Computed values

Ge2La2Pt (I4_1md, #109), spin-restricted / r²SCAN / density 8.32 g/cm³ / cohesive energy 5.31 eV/atom / states at Fermi level 0.533 per eV per atom
K2Cu3O4 (C2/m) / r2SCAN+U / density 4.86 g/cm³
Se5Ti2 (P2_1/m, #11) / r²SCAN / density 5.04 g/cm³ / energy above competing phases 12 meV/atom / cohesive energy 4.24 eV/atom
Cr2CuO6 (P4_2/mnm, #136) / r2SCAN+U+rVV10 / density 5.18 g/cm³ / energy above competing phases 107 meV/atom / states at Fermi level 0.24 per eV per atom
Cu3Ge2O12Os2 (Pn-3, #201) / r2SCAN+U / density 7.83 g/cm³ / energy above competing phases 46 meV/atom
CN2TaTi2 (P-3m1, #164) / r²SCAN / density 8.67 g/cm³ / cohesive energy 7.11 eV/atom / states at Fermi level 0.356 per eV per atom
CoO4Sn (Pnma, #62) / r2SCAN+U+rVV10 / density 6.29 g/cm³ / energy above competing phases 126 meV/atom
B3Y4 (Cmcm, #63) / r²SCAN / density 4.50 g/cm³ / energy above competing phases 63 meV/atom / cohesive energy 5.35 eV/atom / states at Fermi level 0.72 per eV per atom
Sb4Sr3Y2 (Pmc2_1, #26) / r2SCAN+rVV10 / density 5.03 g/cm³ / energy above competing phases 40 meV/atom / cohesive energy 4.14 eV/atom / states at Fermi level 0.06 per eV per atom
MgMn2MoO6 (R3, #146) / r2SCAN+U / density 4.87 g/cm³
Fe3Al2B2 (Cmmm) / r²SCAN / density 5.77 g/cm³ / energy above competing phases 29 meV/atom / cohesive energy 5.06 eV/atom / states at Fermi level 0.34 per eV per atom
NNbSe (Pmmn, #59) / r2SCAN+rVV10 / density 5.54 g/cm³ / energy above competing phases 113 meV/atom / cohesive energy 5.73 eV/atom